- the gas-phase dissociative ionization e⁻ + AgS → Ag + S⁺ + 2 e⁻: ωB97M-V//ωB97X-D3(BJ) (remark: not checked against measurements) thermochemical threshold energy at 0 K 12.80 eV